r²SCAN on HSE06 geometries predicts that v_O-C_O in o-hafnium oxide (Pca21, orthorhombic) (charge +3, spin 1/2, on the O site with 3 Hf at a mean 2.10 Å and the O site with 4 Hf at a mean 2.18 Å, about C1 symmetry, nucleus: Hf with 6 O at 2.02 to 2.18 Å, 2.99 Å from the atom with the most spin) (remark: the electron may be partly the host's own; the isotropic part lacks core polarization) has an isotropic hyperfine coupling constant of ¹⁷⁷Hf of 11.4 MHz and an axial part (A∥ − A_iso)/2 of the ¹⁷⁷Hf hyperfine tensor of 2.53 MHz.

r2SCAN gives an O atom (bonded to 3 Ga; 2.67 Å from the defect) at an O vacancy (charge +2; the missing O was bonded to 1 In, 2 Ga and 1 Zn; nearest metals Ga at 1.9 Å, Zn at 2.2 Å, In at 2.3 Å, Ga at 2.4 Å and Ga at 3.5 Å) in amorphous phase of In-Ga-Zn-O with 1:4:1 cation stoichiometry (remark: such values missed their lab check; a learned potential made the glass; includes a lasting rearrangement of the glass) an oxygen-17 quadrupolar coupling C_Q of 4.89 MHz and a quadrupole asymmetry parameter η of 0.61.

r²SCAN on r²SCAN+rVV10 geometries gives an N atom (bonded to 2 C and Si) of intact adsorbed SiH2(NEt2)2 on dehydrated amorphous SiO2 with strained, exposed Si sites and 1.4 free OH/nm² (coverage = 0.69/nm2) (remark: one small patch, and a learned potential made the glass; the surface is metastable, as it has a lower form; at best metastable, as a reacted form is lower) a net Bader charge of the nitrogen atom in the ground state of -1.56 e, a Q_Bader of N (final state, incl. core-hole charge) of -1.35 e and a number of electrons gained by the adsorbate on core-hole formation from Bader analysis, which overestimates the charge transfer of 0.08.

PBEsol ΔSCF on r²SCAN+rVV10 geometries gives a Cl atom (bonded to 3 Ir of the surface) of the adsorbed product of the step TiCl4 → TiCl3* + Cl* on clean Ir(111) (coverage = 0.98/nm2) (remark: its lab check passed, but had no case like this; the product may have lower forms) a Cl 2p3/2 core-level binding energy (CLBE, Fermi-level reference, aligned to one measured peak) of 198.88 eV.

r2SCAN predicts that Ta on Si sites of the (113) twin boundary in the C54 polymorph of TiSi2 (1.4 at./nm² of solute, a < b < c) (remark: not checked against measurements) has a lowest segregation energy relative to the same kind of site in bulk TiSi2 (negative if bound) of -2.02 eV.

r²SCAN on r²SCAN+rVV10 geometries gives a surface Cu atom (bonded to O, and to Cl of the adsorbate; 0.7 Å below the adsorbate-free surface's top heavy atom; Cu-O 1.85 Å, Cu-adsorbate Cl 2.10 Å) beside reacted Si(nPr)Cl3 (split into C3H7Cl2Si (on Cu and O) and Cl (on Cu)) on pristine Cu2O(111) (coverage = 0.81/nm2) (remark: another termination may be more stable; the surface is metastable, as it has a lower form; includes a rearrangement of the slab; other products may be lower) a net Bader charge of the copper atom in the ground state of 0.50 e and a Q_Bader of Cu (final state, incl. core-hole charge) of 1.04 e.

r2SCAN predicts that a Zn atom (neighbours O at 1.93 and 1.95 Å; nearest metal Zn at 2.69 Å; 3.19 Å from the defect) with the most spin in its sphere at an O vacancy holding one H (charge 0; as H on metal; the missing O was bonded to 1 In and 2 Zn; nearest metals Zn at 1.8 Å, Zn at 1.9 Å, In at 2.7 Å, Zn at 3.2 Å and Zn at 3.7 Å) in amorphous indium zinc oxide with an atomic In:Zn ratio of 1:1 (remark: not checked against measurements; a learned potential made the glass; the isotropic part lacks core polarization; this form is never the stable one in HSE06) has an isotropic HFCC of ⁶⁷Zn of 640 MHz, a ⁶⁷Zn hyperfine tensor eigenvalue closest to zero of 629 MHz, an intermediate-magnitude principal value of the ⁶⁷Zn hyperfine tensor of 629 MHz and a zinc-67 principal hyperfine parameter A of largest magnitude of 661 MHz.

HSE06 predicts that Y on Al's site next to Y on Al's site in alpha-Al2O3 (R-3c) (charge +2, spin 1, about C1 symmetry, nucleus: O with 3 Al at 1.89 to 2.01 Å and 1 Y at 2.52 Å, 7.33 Å from the atom with the most spin) has a ¹⁷O isotropic hyperfine coupling constant of -24.0 MHz, an A_dip(¹⁷O) (A∥ = A_iso + 2A_dip) of -48.7 MHz, a ¹⁷O nuclear quadrupole coupling e²Qq/h of -10.1 MHz, a η of 0.28, a Voronoi spin population of the atom of 0.607 electrons and a s-projected spin magnetization within the atom's PAW sphere of 0.010 electrons.

HISS predicts that a Sr_Hf center in HZO (Pc, monoclinic) (total magnetic moment 2 μB for q = +2 and 1 μB for q = +1) (remark: the same atoms are lower as another defect; the host also self-traps holes; such values missed their lab check) has a vertical photoionization energy for hole emission from charge state +2 of 2.54 eV.

HSE06 on r²SCAN geometries predicts that an In atom (neighbours O at 2.11, 2.12, 2.13 and 2.25 Å; H at 1.82 Å; nearest metal Zn at 3.19 Å; 1.82 Å from the defect) at an O vacancy holding one H (charge +1; as H on metal; the missing O was bonded to 4 In; nearest metals In at 1.9 Å, In at 2.4 Å, In at 2.4 Å, In at 2.8 Å and Zn at 3.5 Å) in amorphous indium zinc oxide with an atomic In:Zn ratio of 2:1 (remark: such values missed their lab check, which had only other elements; a learned potential made the glass) has a C_Q(¹¹⁵In) of -122 MHz and a quadrupole asymmetry parameter η of 0.69.

HISS gives an N dangling bond (two Si back-bonds) carrying added H in the interface region of Si3N4 on polar Al0.25Ga0.75N (5.3 Å deep in a-Si3N4 beyond interface no. 1 (metal-polar Al0.25Ga0.75N(0001))) (remark: one site in one model; shallow levels aren't counted; a lower structure may be missing; a form with H as a separate proton is probably lower) a stable charge state for EF from EV to EC in Al0.25Ga0.75N of 0.00 e.

r²SCAN+rVV10 on r²SCAN geometries predicts that an extra Co atom in amorphous Nb2O5 (mean over cells' lowest sites) (remark: not checked against measurements; a learned potential made the glass; an electronic state is unsure) has a double donor level (+2/+1) above Ev of 2.81 eV.

optB86b-vdW gives a 6-layer stack of MoS2 in AbA CaC AbA CaC AbA BcB stacking (sites lettered from the bottom, anions in capitals) (remark: not checked against measurements; this method probably binds layers somewhat too strongly) an Eb per interface of 25.23 meV/Å².

r²SCAN+rVV10//rev-vdW-DF2 predicts that the reaction NH* → H* + N* on Al/Co-terminated CoAl(110) precovered with 14.3 Al per nm² (0.91 nm² cell) (remark: the same calculation in rev-vdW-DF2 missed its lab check on clean surfaces' barriers; the surface itself rearranges; the slab's lower magnetic state isn't used) has an ETS − E(separately adsorbed products) of 1.77 eV.

r2SCAN predicts that cubic ZnS (F-43m) with Cl at 1.56% of the S positions and a dopant density of 4.0 × 10²⁰ /cm³ (neutral dopants in a periodic supercell, undoped r2SCAN lattice parameters, without SOC) (remark: the same calculation in HSE06 missed its lab check) has a BM shift (undoped host, RBA, same electron density n) of 0.794 eV, a m*e,opt of the undoped host in the RBA at matched carrier density of 0.360 m0 and an unscreened plasma energy of the undoped host in the rigid-band approximation at the same electron concentration of 1.24 eV.

r2SCAN gives interstitial Mo at the perfect screw dislocation in Si (Fd-3m) (Burgers vector 1/2⟨110⟩, line along ⟨110⟩, core structure: glide set, reconstructed with a double period, one defect per 15.4 Å of line) a distance between molybdenum and its closest atom in the bulk, charge 0 of 2.44 Å, a q_Löwdin(Mo), bulk, defect charge 0 of 0.10 e and a defect-induced volume change upon relaxation in the bulk, charge 0 of 3.0 Å3.